Calculated properties

Crystal; Space group; Theory; Magnetic moment [μB per atom]
MgTiAu4; P4/mmm; r²SCAN; 0.00
Fe₂NiO₈P₂; P2₁/c; r2SCAN+U; 0.15
MgFeAs; P4/nmm; r²SCAN; 0.00
At₂Ce₂Pb; P-3m1; r2SCAN+rVV10; 0.00
Fe₅SnU; Pnma; r²SCAN; 1.36
C₁₂H₁₀CuN₂O₈; P-1; r2SCAN+rVV10; 0.00
Ca₂Cl₂Cu₂O₄Yb; I4/mmm; r²SCAN; 0.00
Cu₄Gd₃Sn₄; Immm; r²SCAN; 0.00
Pt₂Ru₃V₃; Pmmm; r²SCAN; 0.19
Br₆Hg₃Te₂U; C2/m; r2SCAN+U; 0.17
C₄H₁₂F₃FeN₂O₄S; P-1; r2SCAN+rVV10; 0.00
EuNi5; P6/mmm; r²SCAN; 0.72
CaCoGe₂Ru; I-4m2; r²SCAN; 0.00
Cl₆NaRe; C2/m; r2SCAN+rVV10; 0.00
Cr₂V₆W; P-1; r²SCAN; 0.00
F₅OTi₂; Imm2; r2SCAN+U; 0.12
GdLuSb2; R-3m; r2SCAN+rVV10; 0.00
CuNiS2; I-42d; r²SCAN; 0.00
F₈Rb₃Zr; I-42m; r²SCAN; 0.08
CrO₆TeYb; P-31c; r2SCAN+U; 0.00
Eu₂MgNbO₆; P2₁/c; r²SCAN; 1.30
AlGa₂Y₆; Immm; r²SCAN; 0.00
SrCaNi(PO4)2; P-1; r2SCAN+U; 0.00
Sb₂Se₆Tl₃U; C2/m; r2SCAN+rVV10; 0.00
BrCl₈K₂; P-1; r2SCAN+rVV10; 0.00
BeCrRbTe₃; Cmcm; r2SCAN+rVV10; 0.50
K2MnTiS4; Fddd; r2SCAN+rVV10; 0.00
C₅Ca₄Co₂Ni; C2/m; r²SCAN; 0.00
Cs₂CuF₄; Cmce; r2SCAN+U; 0.14
Co₂RuSc₄Sn; R-3m; r²SCAN; 0.00
quadruple perovskite BiMn₇O₁₂; C2/m; r2SCAN+U; 1.40
U3Ru4Al12; P63/mmc; r²SCAN; 0.00